[PBEsol] Ba₂PdAgC [P4/mmm]: (ρλ)_ab = 28.59 10⁻¹⁶ Ω m², out-of-plane (c-axis) ρλ product = 11.07 10⁻¹⁶ Ω m², Poisson's ratio (Voigt–Reuss–Hill average) = 0.302, polycrystalline longitudinal elastic wave velocity vl = 3.663 km/s, S-wave velocity of the polycrystalline material = 1.952 km/s, Debye temperature from elastic wave velocities = 219.1 K
[r²SCAN] Ni₂CuIn [P4/mmm]: (ρλ)_ab = 20.36 10⁻¹⁶ Ω m², out-of-plane (c-axis) ρλ product = 10.70 10⁻¹⁶ Ω m²
[PBEsol] TiCu₂Ir [P4mm], same cell size and shape as TiCu₂Al: (ρλ)_ab = 10.67 10⁻¹⁶ Ω m², out-of-plane (c-axis) ρλ product = 10.15 10⁻¹⁶ Ω m²
[r²SCAN] TaCu3 [P4/mmm]: (ρλ)_ab = 6.570 10⁻¹⁶ Ω m², out-of-plane (c-axis) ρλ product = 11.94 10⁻¹⁶ Ω m²
[r2SCAN-L] B2 RuAl [Pm3̄m], -4.5% axial strain along [111] at fixed cross-section: (ρλ)_ab = 5.529 10⁻¹⁶ Ω m², out-of-plane (c-axis) ρλ product = 5.495 10⁻¹⁶ Ω m², strain energy = 37.91 meV per atom, uniaxial stress (tension positive) = -21.43 GPa
[r²SCAN] Pt₂AgGa [P4/mmm]: (ρλ)_ab = 13.96 10⁻¹⁶ Ω m², out-of-plane (c-axis) ρλ product = 9.746 10⁻¹⁶ Ω m²
[PBEsol] NbPt [P4/nmm], same cell size and shape as WPt: (ρλ)_ab = 7.577 10⁻¹⁶ Ω m², out-of-plane (c-axis) ρλ product = 12.00 10⁻¹⁶ Ω m²
[PBEsol] NbV₂Rh₃ [P4/mmm]: (ρλ)_ab = 5.256 10⁻¹⁶ Ω m², out-of-plane (c-axis) ρλ product = 7.909 10⁻¹⁶ Ω m², Poisson's ratio (Voigt–Reuss–Hill average) = 0.323, polycrystalline longitudinal elastic wave velocity vl = 6.209 km/s, S-wave velocity of the polycrystalline material = 3.174 km/s, Debye temperature from elastic wave velocities = 440.4 K
[PBEsol] Y₂ScRh₃ [P4/mmm]: (ρλ)_ab = 14.51 10⁻¹⁶ Ω m², out-of-plane (c-axis) ρλ product = 13.16 10⁻¹⁶ Ω m², Poisson's ratio (Voigt–Reuss–Hill average) = 0.359, polycrystalline longitudinal elastic wave velocity vl = 4.790 km/s, S-wave velocity of the polycrystalline material = 2.245 km/s, Debye temperature from elastic wave velocities = 285.7 K
[PBEsol] LaIr₂B₂N [I4/mmm]: (ρλ)_ab = 20.93 10⁻¹⁶ Ω m², out-of-plane (c-axis) ρλ product = 22.80 10⁻¹⁶ Ω m², Poisson's ratio (Voigt–Reuss–Hill average) = 0.320, polycrystalline longitudinal elastic wave velocity vl = 5.547 km/s, S-wave velocity of the polycrystalline material = 2.852 km/s, Debye temperature from elastic wave velocities = 409.0 K
[PBEsol] BaSrCu₂ [P4/mmm], same cell size and shape as BaSrZn₂: (ρλ)_ab = 15.49 10⁻¹⁶ Ω m², out-of-plane (c-axis) ρλ product = 14.65 10⁻¹⁶ Ω m²
[PBEsol] ScPd2Ag [P4/mmm], on the lattice of ScPd2Cu: (ρλ)_ab = 44.13 10⁻¹⁶ Ω m², out-of-plane (c-axis) ρλ product = 52.02 10⁻¹⁶ Ω m²
[PBEsol] InCu3O2 [R-3m]: (ρλ)_ab = 73.68 10⁻¹⁶ Ω m², out-of-plane (c-axis) ρλ product = 174.0 10⁻¹⁶ Ω m², Poisson's ratio (Voigt–Reuss–Hill average) = 0.419, polycrystalline longitudinal elastic wave velocity vl = 3.417 km/s, S-wave velocity of the polycrystalline material = 1.272 km/s, Debye temperature from elastic wave velocities = 172.8 K
[r²SCAN] MgHf₂C [R3m]: (ρλ)_ab = 12.48 10⁻¹⁶ Ω m², out-of-plane (c-axis) ρλ product = 29.76 10⁻¹⁶ Ω m²
[PBEsol] Zr₂CO [R3̄m], ε_[0001] = -0.5%, uniaxial: (ρλ)_ab = 8.842 10⁻¹⁶ Ω m², out-of-plane (c-axis) ρλ product = 21.96 10⁻¹⁶ Ω m², strain energy = 0.238 meV per atom, uniaxial stress (tension positive) = -1.197 GPa
[r²SCAN] TiRhCu₂ [P4/mmm]: (ρλ)_ab = 8.823 10⁻¹⁶ Ω m², out-of-plane (c-axis) ρλ product = 19.19 10⁻¹⁶ Ω m²